According to r²SCAN, the (10-1) surface plane of monoclinic Sr2LaSbO6 [P2_1/c] (O termination above O and O, from the bulk band edges) has an electron affinity (EA) of 1.14 eV.
At the r2SCAN+rVV10 with HSE06 band edges level, a Ni_As center in monoclinic SbAs3Se6 [P2_1/m] (2e (0.59, 0.25, 0.63), under optimal growth conditions for forming this defect) shows a formation energy for E_F in the middle of the band gap of 0.38 eV.
At the HSE level, the (001) surface plane of monoclinic LaY3S6 [P2_1/m] (S termination above YS, from the bulk band edges) shows an ionization potential (IP) of 5.54 eV.
According to HSE, a Zr_Sc center in orthorhombic CuScSb2S5 [Cmc2_1] has a (+1/0) defect level above the top of the valence band of 1.56 eV and a (+1/0) defect level below the bottom of the conduction band of 0.01 eV.
At the r2SCAN+rVV10 level, a Va_Bi[0] center in rhombohedral Bi3Se4 [R-3m] (Wyckoff position 3a at (0, 0, 0), Bi-rich limit) shows an unrelaxed E_form of -0.63 eV.
According to HSE, interstitial C in 15R-SiC [R3m] has a (+2/+1) defect level above the top of the valence band of 0.83 eV, a (+2/+1) defect level below the bottom of the conduction band of 2.03 eV, a (+1/0) defect level above the top of the valence band of 1.58 eV, a (+1/0) defect level below the bottom of the conduction band of 1.27 eV, a (0/−1) defect level above the top of the valence band of 2.56 eV and a (0/−1) defect level below the bottom of the conduction band of 0.29 eV.
According to r2SCAN+rVV10, triclinic TlPdH2F8 [P-1] has an E_exf of 20.5 meV Å⁻², an energy cost per atom of exfoliating a layer of 64 meV atom⁻¹ and an ionization potential (IP) of the isolated layer of 8.02 eV.
According to r²SCAN, the (010) surface of KYb(BH4)4 [C2/c] (ending in 2 H over 2 H, half a plane of H, 2 B and 2 H) has a surface formation energy of 0.10 J/m^2.
At the r²SCAN level, a Va_S[0] center in spinel NiCo2S4 (S-rich limit) shows an unrelaxed E_form of 3.07 eV and a Δμ_tot of 0.0 μB.
According to HSE, a Ca_Er center in cubic Er2MgSe4 [Fd-3m] (remark: further charges may be stable; 4f levels left out) has a (0/−1) defect level above the top of the valence band of 0.09 eV and a (0/−1) defect level below the bottom of the conduction band of 2.10 eV.
At the r2SCAN with HSE06 band edges level, a Sb_Ge center in tetragonal CdZnGe2P4 [I-4] (Wyckoff position 2d (0, 0.5, 0.75), growth conditions most favorable for the defect) shows a formation energy in the +1 charge state with the Fermi level at the valence band maximum of 0.28 eV, a formation energy in the 0 charge state with the Fermi level at the valence band maximum of 1.64 eV and a formation energy in the -1 charge state with the Fermi level at the valence band maximum of 3.33 eV.
According to r2SCAN with HSE06 band edges, O vacancy in TlCd(NO2)3 [R3] (site 9b at 0.11 0.38 0.43, in equilibrium with the phases into which the crystal would decompose) has a formation energy in the +2 charge state with the Fermi level at the valence band maximum of 0.16 eV, a formation energy in the +1 charge state with the Fermi level at the valence band maximum of 0.27 eV, a formation energy in the 0 charge state with the Fermi level at the valence band maximum of 1.96 eV, a formation energy in the -1 charge state with the Fermi level at the valence band maximum of 5.17 eV and a formation energy in the -2 charge state with the Fermi level at the valence band maximum of 9.11 eV.
According to r2SCAN+rVV10 with HSE06 band edges, a Pb_Bi center in orthorhombic Ba2BiInSe5 [Cmc2_1] (at the chemical potential limit most favorable to the defect) has a formation energy in the -1 charge state with the Fermi level at the valence band maximum of 0.93 eV.
At the r2SCAN+rVV10 level, the (010) surface plane of orthorhombic ordered CdTe0.75S0.25 [Pmn2_1] (Cd2Te2 termination above CdS, from the bulk band edges) shows an electron affinity (EA) of 4.47 eV.
According to r²SCAN, the (130) surface plane of orthorhombic Ba4In6O13 [Iba2] (O termination above InO, O and Ba) has a surface formation energy of 1.24 J/m^2.
At the HSE level, migration of the Zn_Al–Va_Al pair in corundum Al2O3 [R-3c] (charge state -4) (remark: The guest and the vacancy have formal charges of one sign, so they may repel, and be kept together only by the definition) shows an E_mig along [1 2 -1] of 2.38 eV and a highest saddle-point energy for solute jumps of 1.96 eV.
At the r2SCAN with HSE06 band edges level, a H_i center in orthorhombic Ba3Sr4O7 [Immm] (remark: further charges may be stable) shows a (+1/−1) defect level above the top of the valence band of 2.81 eV and a (+1/−1) defect level below the bottom of the conduction band of 1.05 eV.
At the HSE level, the (103) surface plane of tetragonal BaMn2P2 [I4/mmm] (Mn termination above P, from the bulk band edges) shows an ionization potential (IP) of 3.87 eV.
At the HSE level, a Li_Sr center in monoclinic BaSrMgSi2O7 [P2_1] (remark: further charges may be stable) shows a (0/−1) defect level above the top of the valence band of 0.88 eV and a (0/−1) defect level below the bottom of the conduction band of 5.41 eV.
According to r²SCAN, a Va_Bi[0] center in tetragonal BiOSe [I4/mmm] (Bi-rich limit) has a ΔE_f of 2.56 eV.
According to r²SCAN, a neutral Si vacancy in Sc7Si2Te2 [Imm2] (Si-rich) has an unrelaxed E_form of 3.38 eV and a Δμ_tot of 0.1 μB.
According to DD-RSH-CAM, a H_i center in orthorhombic SrY2S4 [Pnma] has a (+1/−1) defect level above the top of the valence band of 2.27 eV and a (+1/−1) defect level below the bottom of the conduction band of 1.01 eV.
At the r2SCAN+rVV10 level, a Va_As[0] center in trigonal GeAsTe3 [P-31m] (As-rich limit) shows an unrelaxed E_form of 1.41 eV.
According to r2SCAN+rVV10, the (10-1) surface plane of monoclinic HgAs2 [C2/m] (half a layer of Hg termination above As) has an E_vac − E_F of 4.61 eV.